First-principles data

the gas-phase silylation Ni(tmeda)Cl2 + SiHCl3 → Ni(SiCl3)(tmeda)Cl + HCl (tmeda: tetramethylethylenediamine) was studied in ωB97X-D3(BJ) (remark: a ground state's spin is unsure), where its molar reaction entropy ΔrS at T = 298 K and p = 1 bar equals -24.7 J/(mol K) and its zero-point energy correction to the reaction enthalpy equals -6.6 kJ/mol.

the gas-phase reaction Hf(SiMe3)(OMe)3 → Hf(OMe)3 + SiMe3 was studied in PBE0-D3(BJ) (remark: not checked against measurements), where its ΔS of reaction at T = 298 K and p = 1 bar equals 180 J/(mol K).

Within ωB97X-D3(BJ), the insertion reaction ScCl₃ + SiHCl → Sc(SiHCl₂)Cl₂ in the gas phase (remark: a species has a lower isomer; the bond is only partly broken in the product) is found to have a molar reaction entropy ΔrS at T = 298 K and p = 1 bar of -155.2 J/(mol K) and a zero-point energy correction to the reaction enthalpy of 9.3 kJ/mol.

Within ωB97X-D3(BJ), the gas-phase abstraction Ru(acac)3 + CH3 → Ru(CH3C(O)CHC(CH2)O)(acac)2 + CH4 (acac: acetylacetonate) is found to have a molar reaction entropy ΔrS at T = 298 K and p = 1 bar of -10.2 J/(mol K) and a zero-point energy correction to the reaction enthalpy of 4.8 kJ/mol.